DD-PBE0 on HSE06 geometries gives the Sc-B pair (Sc_Al–B_Al) in AlN (charge -1, spin 1/2, about C1 symmetry, nucleus: N with 1 B at 1.55 Å, 2 Al at 1.91 to 1.93 Å and 1 Sc at 2.11 Å, 2.11 Å from the atom with the most spin) an isotropic ¹⁴N hfcc of 25.1 MHz, a dipolar hyperfine coupling T of ¹⁴N (A∥ = A_iso + 2T) of 1.71 MHz, a quadrupolar coupling constant C_Q for nitrogen-14 of -1.67 MHz and a net spin within the atom's Voronoi cell of 0.054 electrons. DD-PBE0 on HSE06 geometries gives the Be-Be pair (Be_B–Be_B) in hexagonal BN (at the measured lattice, charge 0, spin 1, about C1 symmetry, nucleus: N with 1 B at 1.42 Å and 2 Be at 1.59 to 1.60 Å, with the most spin) an isotropic ¹⁴N hfcc of 10.1 MHz, a dipolar hyperfine coupling T of ¹⁴N (A∥ = A_iso + 2T) of 17.7 MHz, a quadrupolar coupling constant C_Q for nitrogen-14 of 5.73 MHz and a net spin within the atom's Voronoi cell of 0.723 electrons. HSE06 predicts that the Mg-Ca pair (Mg_Ga–Ca_Ga) in GaN (charge 0, spin 1, about C1 symmetry, nucleus: N with 3 Ga at 1.95 to 1.99 Å and 1 Ca at 2.27 Å, 3.85 Å from the atom with the most spin) has an isotropic ¹⁴N hfcc of 13.6 MHz, a dipolar hyperfine coupling T of ¹⁴N (A∥ = A_iso + 2T) of 17.6 MHz, a quadrupolar coupling constant C_Q for nitrogen-14 of 3.96 MHz, a η_EFG of 0.03, a net spin within the atom's Voronoi cell of 0.749 electrons and a spin-up minus spin-down s occupation in the atom's PAW sphere of 0.019 electrons.